Computed values

r2SCAN gives the (110) surface of Ti5MoZn4 (P4/mmm) (6.7 Å film) a work function of 4.4 eV.